r²SCAN+rVV10 gives single W atom on freestanding 1T-HfS$_2$ monolayer with two S vacancies at nearest sites on opposite faces (where it lands) (remark: the spin state depends on the k-mesh) a local magnetic moment on the W atom from Hirshfeld partitioning of 0.00 Bohr magnetons and a total magnetic moment of 0 Bohr magnetons.